PBE+D3(BJ) run on Ga2SeS [P3m1], P3m1 order with 0% unlike pairs finished: ρ_calc = 4.507 g/cm3, avg. NN distance rNN = 2.418 angstrom